{"compound": "a Ga dangling bond (backed by two As and one O) near the interface of Al2O3 on cation-terminated In0.5Ga0.5As(001)", "system": "0.5 Å into the In0.5Ga0.5As from interface 1, the upper cation-terminated (001) face of In0.5Ga0.5As against Al2O3, total charge 0, reaction: Ga-H + HF → Ga-F + H2", "method": "HISS", "remark": "one path at one site in one model; not checked against measurements", "relative energy of the initial configuration (zero: neutral passivated defect alone + gaseous HF) [eV]": -0.21, "relative energy of the transition structure (zero: neutral passivated defect alone + gaseous HF) [eV]": 0.26, "E_final − [E(isolated neutral passivated site) + E(HF, gas)] [eV]": -0.72, "E(separated products) − E(separated reactants) [eV]": -0.77}
{"compound": "a Si dangling bond (backed by three C) near the interface of nitrided SiO2 on the polar faces of 4H-SiC", "system": "0.7 Å into the 4H-SiC from interface 1, the Si face, (0001), of 4H-SiC against nitrided SiO2, total charge 0, reaction: Si-H + HF → Si-F + H2", "method": "HISS", "remark": "one path at one site in one model; not checked against measurements", "relative energy of the initial configuration (zero: neutral passivated defect alone + gaseous HF) [eV]": 0.02, "relative energy of the transition structure (zero: neutral passivated defect alone + gaseous HF) [eV]": 1.90, "E(separated products) − E(separated reactants) [eV]": -1.18}